According to r²SCAN on rescaled RPBE geometries, the Br–vacancy complex in cobalt (Co) (space group Fm$\bar{3}$m) (ferromagnetic) (remark: not checked against measurements; the small cell strains the interstitial, raising its energy; this functional tends to overestimate metals' moments) has a base-10 logarithm of the number of vacancies per host atom needed to bind half of the bromine atoms at 100 °C of -71.4, a base-10 logarithm of the number of vacancies per host atom needed to bind half of the bromine atoms at 400 °C of -39.7 and a base-10 logarithm of the number of vacancies per host atom needed to bind half of the bromine atoms at 800 °C of -25.0.

According to r2SCAN meta-GGA, Br at a vacancy trap on the Si sublattice of iridium monosilicide (IrSi) (space group Pnma) (remark: not checked against measurements; the lowest interstitial has a host atom off its site, which may take a high barrier to reach; the small cell strains the interstitial, raising its energy) has a base-10 logarithm of the number of vacancies per host atom needed to bind half of the bromine atoms at 100 °C of -71.3, a base-10 logarithm of the number of vacancies per host atom needed to bind half of the bromine atoms at 400 °C of -39.3 and a base-10 logarithm of the number of vacancies per host atom needed to bind half of the bromine atoms at 800 °C of -24.5.

At the RPBE on rescaled r²SCAN geometries level, Br at a vacancy trap on the Si sublattice of dinickel silicide (Ni$_{2}$Si) (space group Pnma) (remark: not checked against measurements; the whole cell distorts with the interstitial, so it may depend much on the cell's size; the small cell strains the interstitial, raising its energy) shows a base-10 logarithm of the number of vacancies per host atom needed to bind half of the bromine atoms at 100 °C of -61.3, a base-10 logarithm of the number of vacancies per host atom needed to bind half of the bromine atoms at 400 °C of -34.0 and a base-10 logarithm of the number of vacancies per host atom needed to bind half of the bromine atoms at 800 °C of -21.4.

According to RPBE on rescaled r²SCAN geometries, Br at a vacancy trap on the Ni sublattice of nickel monosilicide (NiSi) (space group Pnma) (remark: not checked against measurements; the small cell strains the interstitial, raising its energy) has a base-10 logarithm of the number of vacancies per host atom needed to bind half of the bromine atoms at 100 °C of -24.2, a base-10 logarithm of the number of vacancies per host atom needed to bind half of the bromine atoms at 400 °C of -13.6 and a base-10 logarithm of the number of vacancies per host atom needed to bind half of the bromine atoms at 800 °C of -8.7.